{"formula": "*SiH₄ + *Cl → *SiH₃ + *HCl on W(110)", "xc": "rev-vdW-DF2", "remark": "not checked against measurements", "reaction energy (each species adsorbed separately) [eV]": 2.01}
{"formula": "Si(100)-(2×1), with one Cl on each dimer atom", "case": "etch step (*Ge)SiCl3 + *Ge-Cl → *Ge-*Ge + SiCl4(g) (SiCl4 leaving, with a neighbour's Cl; once the site has reacted with 2 Cl2; Ge in place of three of the site's Si neighbours), 1.18 nm² cell", "xc": "rev-vdW-DF2//r2SCAN+rVV10", "remark": "not checked against measurements; includes the strain of a crowded layer", "reaction energy (to the separated products, at the best site found) [eV]": -1.52}
{"formula": "dried non-crystalline SiO₂ featuring exposed, strained Si sites and free OH groups at an areal density of 1.4 nm⁻²", "case": "reaction MoCl5 → MoCl4* + Cl* (opening one of the surface's Si-O bonds), slab cell with a surface area of 1.45 nm²", "xc": "HSE06-D3(BJ)//r2SCAN+rVV10 with a ωB97M-V cluster correction", "remark": "not checked against measurements; one patch of a glass that a learned potential made; the slab has a lower form", "reaction energy (from the separated reactants to the adsorbed products) [eV]": -3.40}
{"formula": "bare Ir(111)", "case": "reaction BuSH → SBu* + H* (by S-H scission; BuSH = butanethiol), 1.02 nm² cell", "xc": "RPBE//r2SCAN+rVV10", "remark": "not checked against measurements", "reaction energy (from the separated reactants to the adsorbed products) [eV]": -1.03}
{"formula": "clean (0001) facet of Ru", "case": "reaction [C4H9S]* + AlMe3 → Me* + [C4H9S]AlMe2* (AlMe3 = trimethylaluminium) at a full inhibitor layer of butanethiol (bound by BuSH → C4H9S* + ½ H2; 5.7 per nm²), less one molecule per cell,, slab cell with a surface area of 1.57 nm²", "xc": "optB88-vdW//r2SCAN+rVV10", "remark": "not checked against measurements; the separated products may be too high", "reaction energy (from the separated reactants to the separated products) [eV]": 1.25}
{"formula": "the reaction Rh(CH3)F5* + H* → RhF5* + CH4* on Rh(111)", "xc": "RPBE//rev-vdW-DF2", "remark": "this method puts whole depositions too far uphill", "reaction energy (each species adsorbed separately) [eV]": -0.32}
{"formula": "the reaction SiCl2I* → SiCl2* + I* on Ni-terminated δ-Ni2Si(100) (axes b < a < c)", "xc": "rev-vdW-DF2", "remark": "not checked against measurements; a bond is so stretched that an adsorbate may be little more than its pieces", "reaction energy (each species adsorbed separately) [eV]": -0.35}
{"formula": "IrF₂_ads + H_ads → IrF_ads + HF_ads over IrSi(011) with Si termination (cell axes b < a < c)", "xc": "rev-vdW-DF2", "remark": "this method puts whole depositions too far uphill", "reaction energy (each species adsorbed separately) [eV]": -0.39}
{"formula": "hydroxylated m-ZrO₂(1̄11) surface (4.5 bridging OH/nm²)", "case": "reaction O-H* + Ru(EtCp)2 → O-Ru(EtCp)* + EtCpH (Ru(EtCp)2 = bis(ethylcyclopentadienyl)ruthenium) at a full inhibitor layer of aniline (bound by aniline + OH* → C6H6N* + H2O; 2.3 per nm²), less one molecule per cell,, slab cell with a surface area of 1.33 nm²", "xc": "HSE06-D3(BJ)//r2SCAN+rVV10", "remark": "not checked against measurements", "reaction energy (from the separated reactants to the adsorbed products) [eV]": 0.62}
{"formula": "decomposition step of surface-bound cyclic C(CC)CHCH(O)CHCHCH to cyclic C(CC)CCH(O)CHCHCH plus adsorbed H on Mo(111)", "xc": "r2SCAN+rVV10//rev-vdW-DF2", "remark": "not checked against measurements", "reaction energy (each species adsorbed separately) [eV]": -0.38}
{"formula": "bare C54-TiSi2(001)", "case": "reaction RuCpEt(CO)2 → Ru(C5H5)Et(CO)* + CO* (RuCpEt(CO)2 = dicarbonyl(cyclopentadienyl)(ethyl)ruthenium), 1.57 nm² cell", "xc": "RPBE//r2SCAN+rVV10", "remark": "not checked against measurements; other bonds change too; the slab has a lower form", "reaction energy (from the separated reactants to the adsorbed products) [eV]": 0.04}
{"formula": "clean (111) facet of Cu", "case": "reaction HBpin → C6H12BO2* + H* (by C-H scission; HBpin = pinacolborane), slab cell with a surface area of 0.88 nm²", "xc": "RPBE//r2SCAN+rVV10", "remark": "not checked against measurements", "reaction energy (from the separated reactants to the adsorbed products) [eV]": 1.90}
{"formula": "bare CoSi₂(111) with the surface stacking sequence Si/Co/Si", "case": "reaction HfCl4 → HfCl3* + Cl*, slab cell with a surface area of 1.10 nm²", "xc": "optB88-vdW//r2SCAN+rVV10", "remark": "not checked against measurements", "reaction energy (from the separated reactants to the adsorbed products) [eV]": -0.97}
{"formula": "CCN_ads → C2_ads + N_ads on silicon-terminated NbSi₂(101̄2)", "xc": "RPBE//rev-vdW-DF2", "remark": "not checked against measurements; the surface itself rearranges", "reaction energy (each species adsorbed separately) [eV]": -0.11}
{"formula": "dissociation of Mo(NH₃)(CO)₃* into Mo(CO)₃* and NH₃* on Mo/N-terminated β-Mo₂N(001)", "xc": "RPBE//rev-vdW-DF2", "remark": "this method puts whole depositions too far uphill; the program warned about an electronic state", "reaction energy (each species adsorbed separately) [eV]": 0.29}
{"formula": "reaction Al(iPr-amd)I* → AlI* + iPr-amd* on Al/Ni-terminated NiAl(110)", "case": "iPr-amd: N,N'-diisopropylacetamidinate", "xc": "r2SCAN+rVV10//rev-vdW-DF2", "remark": "this method puts whole depositions too far uphill; a bond is so stretched that an adsorbate may be little more than its pieces", "reaction energy (each species adsorbed separately) [eV]": 0.85}
{"formula": "amorphous HfO₂ with 6.7 OH/nm²", "case": "reaction O-H* + Hf(NMe2)4 → O-Hf(NMe2)3* + HNMe2 (Hf(NMe2)4 = tetrakis(dimethylamido)hafnium) at a full inhibitor layer of aniline (bound by aniline + OH* → C6H6N* + H2O; 4.2 per nm²), less one molecule per cell,, slab cell with a surface area of 1.19 nm²", "xc": "r2SCAN+rVV10", "remark": "not checked against measurements; a surface atom is drawn up, over an unknown barrier; one patch of a glass that a learned potential made", "reaction energy (from the separated reactants to the adsorbed products) [eV]": -0.71, "reaction energy (from the separated reactants to the separated products) [eV]": -0.11}
{"formula": "amorphous Al2O3 with 7.2 OH per nm²", "case": "reaction Ru(PhEt)(Et-chd) → Ru(PhEt)* + Et-chd (Ru(PhEt)(Et-chd) = (1-ethyl-1,4-cyclohexadiene)(ethylbenzene)ruthenium), 1.11 nm² cell", "xc": "r2SCAN+rVV10", "remark": "not checked against measurements; one patch of a glass that a learned potential made; the slab has a lower form", "reaction energy (from the separated reactants to the separated products) [eV]": 1.70}
{"formula": "the reaction CHOH* → HCO* + H* on Ni/Si-terminated NiSi(010) (axes b < a < c)", "xc": "r2SCAN+rVV10//rev-vdW-DF2", "remark": "not checked against measurements", "reaction energy (each species adsorbed separately) [eV]": -0.89}
{"formula": "CH₂N_ads → HCN_ads + H_ads on aluminum-terminated Al₃Ta(110)", "xc": "r2SCAN+rVV10//rev-vdW-DF2", "remark": "not checked against measurements", "reaction energy (each species adsorbed separately) [eV]": 1.08}
{"formula": "*C₂H₅ + *O → *C₂H₄ + *OH on Pt(111)", "xc": "RPBE//rev-vdW-DF2", "remark": "not checked against measurements", "reaction energy (each species adsorbed separately) [eV]": -0.16}
{"formula": "AlHCl₂_ads → AlHCl_ads + Cl_ads on aluminum-terminated RuAl(100)", "xc": "rev-vdW-DF2", "remark": "this method puts whole depositions too far uphill", "reaction energy (each species adsorbed separately) [eV]": 0.38}
{"formula": "fluorinated bixbyite In₂O₃(111), F areal density 3.4 × 10¹⁴ cm⁻²", "case": "ligand transfer F* + Si(CH3)3(NMe2) → NMe2* + SiF(CH3)3, which hands NMe2 to a top In atom (originally bonded to 3 O and 3 F), A = 1.78 nm² per surface cell", "xc": "RPBE//r2SCAN+rVV10", "remark": "not checked against measurements; the product has a lower form", "reaction energy (from the separated reactants to the separated products) [eV]": 0.72}
{"formula": "AlH₃F_ads → AlH₂F_ads + H_ads on aluminum-terminated Al₃Ti(110)", "xc": "rev-vdW-DF2", "remark": "this method puts whole depositions too far uphill", "reaction energy (each species adsorbed separately) [eV]": -0.10}
{"formula": "elementary step Ta(CH₃)₃(NH₃)Cl₂(ad) → Ta(CH₃)₂(NH₃)Cl₂(ad) + CH₃(ad) on ε-TaN(101̄1) terminated by N atoms", "xc": "r2SCAN+rVV10//rev-vdW-DF2", "remark": "this method puts whole depositions too far uphill", "reaction energy (each species adsorbed separately) [eV]": -1.43}
{"formula": "the reaction SiClI* → SiI* + Cl* on Si-terminated hexagonal MoSi2(10-11)", "xc": "rev-vdW-DF2", "remark": "not checked against measurements; the surface itself rearranges", "reaction energy (each species adsorbed separately) [eV]": -0.42}
{"formula": "surface step [AlH₂(acac)]_ads → [AlH₂]_ads + [acac]_ads on the Al/Sc-terminated (111) facet of Al₃Sc", "case": "acac: acetylacetonate", "xc": "r2SCAN+rVV10//rev-vdW-DF2", "remark": "this method puts whole depositions too far uphill", "reaction energy (each species adsorbed separately) [eV]": 0.00}
{"formula": "β-Si₃N₄(0001) bearing 6.0 NH₂ groups and 6.0 NH groups per nm²", "case": "reaction N-AlMe2* + NH3 + NH3 → N-AlMe(NH2)* + CH4 + NH3 (co-reactant's ligand exchange; following N-H* + AlMe3 → N-AlMe2* + CH4; the grafted Al is bonded to one N and two NH2 of the surface), lateral cell area of 1.50 nm²", "xc": "rev-vdW-DF2//r2SCAN+rVV10", "remark": "not checked against measurements; other bonds change too", "reaction energy (from the separated reactants to the separated products) [eV]": -0.60, "reaction energy (from the separated reactants to the adsorbed products, before desorption) [eV]": -1.08, "desorption energy of both gaseous products [eV]": 0.48}
{"formula": "Ti(CH₃)Cl₃(ads) → Ti(CH₂)Cl₃(ads) + H(ads) on TiN(100) with mixed N/Ti termination", "xc": "r2SCAN+rVV10//rev-vdW-DF2", "remark": "this method puts whole depositions too far uphill", "reaction energy (each species adsorbed separately) [eV]": 0.87}
{"formula": "organosilicate glass (SiCOH) with CH2 as a quarter of its bridges (modelled as Si32C16O48H32)", "case": "reaction Si-C + H2O → Si-OH + H-C of one molecule with one Si-C bond, at one 1.87 Å bond picked as typical, with the attacked Si bonded to 2 O and 2 C, and the leaving C to 2 H and 2 Si at angles of 108°, 108° and 120° to the bond", "xc": "r2SCAN+rVV10", "remark": "this method missed its lab check on reaction energies; the glass is a bond-switching model", "reaction energy (from the free gas and the empty glass, negative if favourable) [eV]": -0.32}
{"formula": "surface reaction NH₂_ads + O_ads → NH_ads + OH_ads on Al-terminated θ-CuAl₂(001)", "xc": "optB88-vdW//rev-vdW-DF2", "remark": "not checked against measurements", "reaction energy (each species adsorbed separately) [eV]": 0.56}
{"formula": "the reaction SiI3CH3* → CH3* + SiI3* on Si-terminated PtSi(011) (axes b < a < c)", "xc": "r2SCAN+rVV10//rev-vdW-DF2", "remark": "not checked against measurements; a pose with a barely broken bond is lower", "reaction energy (each species adsorbed separately) [eV]": -1.67}